First-principles data

## cubic Ti-Co-Cu compound Ti$_{2}$CoCu(1 1 0) slab (Fm$\bar{3}$m), thickness t = 6.3 Å
GGA-PBEsol results
surface energy per unit area: 1.92 J/m^2

## tetragonal Fe-Rh-Zn compound Fe$_{4}$Rh$_{5}$Zn(1 1 0) slab (P4/mmm), thickness t = 8.4 Å
GGA-PBEsol results
surface energy per unit area: 2.23 J/m^2

## monoclinic scandium bismuth selenide (Sc$_{6}$BiSe$_{3}$) (P2$_{1}$/m), (0 1 0) face, thickness t = 7.7 Å
GGA-PBEsol results
surface energy per unit area: 1.07 J/m^2

## CoCu (R-3m), (11-20) surface, 7.4 Å film
PET-OMat-S (machine-learned potential) results
surface energy per unit area: 2.08 J/m^2

## triclinic palladium gallium fluoride (PdGaF$_{6}$) (P$\bar{1}$), (0 1 0) face, thickness t = 7.5 Å
PET-MAD-S 1.6 (machine-learned potential) results
surface energy per unit area: 0.51 J/m^2

## tetragonal indium telluride (In$_{3}$Te) (P4/mmm), (1 1 0) face, thickness t = 13.9 Å
GGA-PBEsol results
surface energy per unit area: 0.36 J/m^2

## orthorhombic RbAu$_{2}$PSe$_{4}$(0 1 0) slab (I222), thickness t = 4.0 Å
HSE06 hybrid DFT results
surface energy per unit area: 0.07 J/m^2

## trigonal tungsten titanium carbide (WTiC$_{2}$) (P31m), (10$\bar{1}$0) face, thickness t = 14.8 Å
GGA-PBEsol results
surface energy per unit area: 1.89 J/m^2

## orthorhombic thallium tantalum selenide (TlTaSe$_{3}$) (Pnma), (0 0 1) face, thickness t = 14.7 Å
PET-OMAD-S (machine-learned potential) results
surface energy per unit area: 0.11 J/m^2

## tetragonal Sc$_{4}$CS$_{3}$(1 0 0) slab (I4/mmm), thickness t = 5.0 Å
r2SCAN meta-GGA results
surface energy per unit area: 0.68 J/m^2

## tetragonal gold gallium selenide (AuGaSe$_{2}$) (P4$_{2}$/m), (1 0 1) face, thickness t = 13.2 Å
r2SCAN+SOC results
remark: doubtful: it includes the strain energy of another functional's geometry
surface energy per unit area: 0.26 J/m^2

## orthorhombic Co-Pt-Ni compound Co$_{2}$PtNi$_{4}$(0 1 0) slab (Imm2), thickness t = 3.5 Å
PET-OMat-S (machine-learned potential) results
surface energy per unit area: 2.29 J/m^2